Calculated properties

HSE06 on r²SCAN geometries run on SrTiO3 in the cubic Pm-3m structure with 6.25% of the Sr atoms replaced by Y (1.0×10²¹ cm⁻³), periodic dopants in the neutral charge state, lattice vectors of the r2SCAN-relaxed undoped host, spin-orbit effects omitted (remark: not checked against measurements; forms that distort the whole host were lower) finished: carrier group velocity at the Fermi surface divided by that of the pristine host band, corrected for the array's zone folding = 1, unfolded spectral weight at the Fermi wave vector kF = 99 %, Y contribution to the band at the Fermi level = 0.3 %, projection of the pristine host band onto the atom the dopant replaces, at the Fermi surface = 0.1 %
transition-state theory on r²SCAN+rVV10 run on a single Pb adatom on Au(111) (remark: this method missed its lab check on barriers) finished: Γ_hop per path in the easiest direction at 25 °C = 2.3e+10 s⁻¹, Γ_hop per path in the easiest direction at 100 °C = 5.1e+10 s⁻¹
rev-vdW-DF2 run on SiH2CH3 adsorbed on Si-terminated CoSi2(111) precovered with 0.7 iPr-dad per nm², 1.49 nm² cell, iPr-dad: 1,4-diisopropyl-1,4-diazabutadiene finished: adsorbate net charge from Bader charge analysis = 0.00 e, Δφ on adsorption = 0.03 eV, highest unscaled harmonic adsorbate frequency ω_max = 3021 1/cm
r²SCAN+rVV10 run on α-AlF3(01-12) with one extra AlF3 formula unit, reaction Al(CH3COO)2* + F* + CH3COOH(g) → Al(CH3COO)3* + HF(g) at the added Al atom (originally bonded to 5 F), cell area 1.92 nm² (remark: not checked against measurements; a state is an ion pair, not a neutral adsorbed molecule; a state may be metastable) finished: reaction energy of ligand uptake = 0.19 eV